{"compound": "Ni4GdAs2", "space_group": "P4_2/mnm", "method": "HSE06", "average DOS within approximately ±0.4 eV of the Fermi level [states/eV per atom]": 0.448, "spin polarization near E_F [%]": -24.63, "largest local spin magnetic moment μ_spin [μB]": 7.087}